(101) face of α-cristobalite (SiO2) bearing 4.9 single silanols (≡Si–OH) per square nanometre, reaction O-Al(NMe2)2* + H2O → O-Al(NMe2)(OH)* + HNMe2 (co-reactant's ligand exchange; following O-H* + Al(NMe2)3 → O-Al(NMe2)2* + HNMe2; the grafted Al is bonded to one O and one OH of the surface), 1.63 nm² cell / RPBE//r2SCAN+rVV10 (remark: not checked against measurements; includes a rearrangement after desorption; other bonds change too) / E_des of the gas-phase product -0.96 eV
Ta(110) with 0.8×10¹⁴ cm⁻² Br adsorbed on the terrace, etch step *Ta + *Br → TaBr(g) (the Ta is an adatom, and takes Br from the terrace), 1.23 nm² cell / rev-vdW-DF2//r2SCAN+rVV10 (remark: not checked against measurements; its electronic state is in doubt; the open-shell product is less sure; the product is barely a minimum) / desorption energy of the volatile product 6.83 eV
β-phase Si3N4 (0001) surface functionalized with OH at 6.0 groups/nm² and NH at 6.0 groups/nm², etch step (*N)2(*NH)Si(OH) + HF(g) + H2O(g) → (*N)(*NH)SiF(OH) + *NH + H2O(g) (HF breaking the Si-N back bond (to *N), with H2O as the proton's relay), 1.50 nm² cell / r2SCAN+rVV10 (remark: not checked against measurements; a better way to the gas may need less; the surface is metastable, as it has a lower form) / desorption energy E_des of the volatile product 0.55 eV
(111) surface of germanium with one H atop every top-layer Ge atom, etch step (*Ge)SiI3 + I(g) → *Ge• + SiI4(g) (I• breaking the last Si-Ge back bond, from the Si side), 1.25 nm² cell / r2SCAN+rVV10 (remark: not checked against measurements; its electronic state is in doubt) / desorption energy of the volatile product 0.41 eV
otherwise clean GaAs(111)B-2×2, reaction C(CH3)3* → H* + CH2C(CH3)2(g) (β-hydride elimination; the group's β H atom goes to the As atom that bore the alkyl) at two atoms of one trimer (As-C(CH3)3 and bare As), 1.66 nm² cell / r2SCAN+rVV10 (remark: not checked against measurements; other bonds change too) / desorption energy of the gas-phase product 0.33 eV
NH2/H-terminated AlN(10-10) (one NH2 per surface Al, one H per surface N), etch step *Al + *NH2 + HCl(g) → *Al-Cl + NH3(g) (HCl turning NH2 into NH3; once the site has reacted with 1 HCl), 0.93 nm² cell / r2SCAN+rVV10 (remark: not checked against measurements; a better way to the gas may need less; includes a rearrangement after desorption; includes the relief of any strain from the step before) / desorption energy E_des of the volatile product -1.95 eV
clean m-WO3(001), etch step *OH + *OH → *O + H2O(g) (H2O forming from OH and a neighbouring OH; once the site has reacted with 2 HF), 1.08 nm² cell / r2SCAN+rVV10 (remark: not checked against measurements; a better way to the gas may need less) / desorption energy of the volatile product 2.24 eV
Si(111), with one F on each top Si atom, etch step (*Si)SiF3 + Br(g) → *Si• + SiBrF3(g) (Br• breaking the last Si-Si back bond; once the site has reacted with 2 F2), 1.15 nm² cell / RPBE//r2SCAN+rVV10 (remark: not checked against measurements; an adsorbed atom starts beneath the surface) / desorption energy of the volatile product -0.30 eV
clean InAs(110), etch step *In + *AsH2 + HBr(g) → *In-Br + AsH3(g) (HBr turning AsH2 into AsH3; once the site has reacted with 2 HBr), 1.57 nm² cell / rev-vdW-DF2//r2SCAN+rVV10 (remark: not checked against measurements; a better way to the gas may need less; includes a rearrangement after desorption) / desorption energy E_des of the volatile product -0.22 eV
a-Si2N2O slab carrying 1.7 NH2, 3.4 OH and 3.4 NH per nm² of surface, etch step (*N)(*O)2Si(NH2) + HF(g) + NH3(g) → (*N)(*O)SiF(NH2) + *OH + NH3(g) (HF breaking the Si-O back bond, with NH3 as the proton's relay), at the Si that starts bonded to O at 1.63, O at 1.64, N at 1.71 and N at 1.72 Å, whose 1.63 Å bond breaks, 1.18 nm² cell / rev-vdW-DF2//r2SCAN+rVV10 (remark: not checked against measurements; a better way to the gas may need less; its edge-sharing tetrahedra may be unusually reactive; one patch of a glass that a learned potential made; one site of one small amorphous model; the surface is metastable, as it has a lower form) / desorption energy E_des of the volatile product 0.85 eV
hydrogen-passivated Si0.5Ge0.5(100)-2×1 surface with a single H bonded to every dimer atom, etch step (*Ge)2(*SiH)Ge• + Cl2(g) → (*Ge)2(*SiH)GeCl + Cl(g) (the dangling bond taking Cl from Cl2), 1.22 nm² cell / HSE06-D3(BJ)//r2SCAN+rVV10 with a ωB97M-V cluster correction (remark: not checked against measurements; one random arrangement of the alloy; other bonds change too) / desorption energy E_des of the volatile product 1.60 eV
Nb(110) with 0.8×10¹⁴ cm⁻² F adsorbed on the terrace, etch step *NbF3 + *F → NbF4(g) (the Nb is an adatom, and takes F from the terrace), 1.23 nm² cell / rev-vdW-DF2//r2SCAN+rVV10 (remark: not checked against measurements; the open-shell product is less sure) / desorption energy of the volatile product 3.43 eV
bare InP(110), etch step *PH2 + *PH → *P + PH3(g) (PH3 forming from PH2 and a neighbouring PH; once the site has reacted with 3 HF), 1.47 nm² cell / rev-vdW-DF2//r2SCAN+rVV10 (remark: not checked against measurements; a better way to the gas may need less; the reference surface relaxed to a lower form) / desorption energy of the volatile product 0.88 eV
anatase TiO2 (101) surface without adsorbates, etch step *OH + *OH → *O + H2O(g) (H2O forming from OH and a neighbouring OH; once the site has reacted with 2 HBr), 1.16 nm² cell / RPBE//r2SCAN+rVV10 (remark: not checked against measurements; includes a rearrangement after desorption) / desorption energy E_des of the volatile product 0.20 eV